ThTeSe2 (P21/m), temperature: 600, phases: crystal; r²SCAN+rVV10; AIMD crystal volume at 600 K: 31.53 Å³ per atom